Calculated properties

cubic Si (space group Fd-3m), interstitial Au at the perfect screw dislocation, Burgers vector 1/2⟨110⟩, line along ⟨110⟩, core structure: glide set, reconstructed with a double period, one defect per 15.4 Å of line by r²SCAN => shortest interatomic distance to Au at the core in charge state +1 2.40 Å, Löwdin atomic charge of Au at the dislocation core (defect charge state +1) 0.56 e, distance r from the core center, most stable site, charge state +1 0.5 Å, excess Voronoi volume, in the undecorated dislocation core, of the lowest-energy site for defect charge +1 4.7 %